DFT results

With ωB97M-V/C-PCM//B3LYP-D4, we obtain for the aqueous cleavage of the B-O bond of [B(OH)F2-OSiH3]⁻ (a cluster model of borosilicate glass) by OH⁻ (3 further explicit waters, etchant at 1 mol/L, dissociative path) (remark: this method missed its lab check; continuum solvation is poor at so high a charge) a relative Gibbs energy of the pre-reactive complex (25 °C, separated reactants as zero) of 32.3 kJ/mol, a Gibbs energy of the first transition state relative to the separated reactants (B-O breaks, 25 °C) of 90.9 kJ/mol, a G(intermediate) − G(separated reactants) at 25 °C (bond cleaved, no new bond in its place) of 68.9 kJ/mol, a Gibbs free energy of TS2 (B–O bond formation with H transfer) relative to the separated reactants at 25 °C of 94.7 kJ/mol and a G(product complex) − G(separated reactants) at 25 °C of 9.8 kJ/mol. With rev-vdW-DF2, we obtain for SiH2Cl adsorbed on the Si-terminated CoSi2(111) surface (remark: this method missed its lab check) a formation energy E_f with respect to gaseous SiH4, HCl and H2 of -1.74 eV. With r2SCAN with a full core hole, we obtain for an O atom (of a hydroxyl; neighbours Ga at 1.99 Å (which has 4 O), In at 2.24 Å (6 O), In at 2.25 Å (6 O); H at 0.988 Å; 0.99 Å from the defect) at interstitial H (charge +1; as a hydroxyl; nearest metals In at 2.6 Å, Ga at 2.6 Å, In at 2.7 Å, Ga at 2.7 Å and Ga at 3.0 Å) in amorphous In-Ga-Zn oxide (In:Ga:Zn = 2:2:1) (remark: such values missed their lab check; a learned potential made the glass) an O K-edge XANES onset shift (same atom, with defect minus without) of 2.25 eV and a ΔE_centroid (O K-edge XAS, relative to the same atom without the defect) of 0.90 eV. With DFT-r2SCAN, we obtain for a dangling bond of C3≡Si• type near the SiO2/4H-SiC(11-20) interface (0.8 Å into the 4H-SiC from interface 2, total charge +1, reaction: Si-H + H in a bond of the channel → bare Si + H2) (remark: one path at one site in one model; an end point may not be fully relaxed; a higher saddle may be missing; more than one step, with one saddle converged; the same calculation in HSE06 missed its lab check) a reverse reaction barrier of 1.18 eV.